1. LuNaSSe (space group I41md), (100) surface, 11.2 Å film: DFT (PBE) ionization potential (IP) 5.1 eV
2. (11$\bar{2}$0) Ga$_{2}$CS surface (space group R3m), 7.0 Å thick: HSE06@PBE ionization potential (IP) 5.7 eV
3. (110) HP3-silicon disulfide surface, 9.7 Å thick: DFT (PBE) ionization potential (IP) 6.7 eV
4. (11$\bar{2}$0) WZ indium phosphide surface, 4.1 Å thick: HSE06@PBE ionization potential (IP) 6.0 eV; vs experimental value: InP (F-43m): ionisation energy = 5.7 eV (sum of gap and electron affinity)
5. (100) LaYV$_{2}$O$_{8}$ surface (space group I$\bar{4}$m2), 7.3 Å thick: DFT (PBE) ionization potential (IP) 7.1 eV
6. GaVC2(11-20) slab (space group R3m, No. 160), d_slab = 9.9 Å: DFT (LDA) ionization potential (IP) 4.7 eV
7. (100) ordered In$_{0.8}$Ga$_{0.2}$As surface (space group Imm2), 8.6 Å thick: SCAN ionization potential (IP) 5.1 eV
8. rutile MgF2 (space group P42/mnm), (110) surface, 9.8 Å film: DFT (PBEsol) ionization potential (IP) 8.8 eV
9. half-Heusler ScNiSb (space group F-43m), (110) surface, 8.5 Å film: DFT (r2SCAN) ionization potential (IP) 3.9 eV
10. Hf2Se3S, sheet: DFT (PBE) ionization potential (IP) 5.7 eV
11. CdHgZnTe3 (space group P3m1), (11-20) surface, 4.5 Å film: HSEsol ionization potential (IP) 5.8 eV
12. (11$\bar{2}$0) lead(II) sulfide surface (space group P6$_{3}$mc), 8.2 Å thick: revPBE ionization potential (IP) 4.5 eV; vs experimental value: PbS (Fm-3m): ionisation energy = 5 eV (photoemission threshold)
13. (101) ordered Mg$_{2}$Si$_{0.5}$Ge$_{0.5}$ surface (space group P4/mmm), 10.9 Å thick: DFT (r2SCAN) ionization potential (IP) 3.4 eV
14. AlB2N3 (space group Cc), (010) surface, 8.0 Å film: HSE06@PBE ionization potential (IP) 6.1 eV
15. phosphorus, Sb$_{\mathrm{P}}$ in a sheet, biaxial strain ε$_{∥}$ = +0.8%, Sb doping level 3.12%: DFT (r2SCAN) (remark: doubtful) ionization potential (IP) 5.2 eV
16. YSbI$_{6}$ (space group R3), freestanding sheet, 1 ML: HSE06@PBE ionization potential (IP) 6.7 eV